Calculated properties

We ran DD-r²SCANH on SnTa2O6 in C2/c (+2% strain applied along the [010] axis) and found that its calculated Eg^dir is 3.657 eV.
We ran HSE06 hybrid DFT on AuGe4 in Ccce and found that its formation energy per atom is 0.24 eV per atom.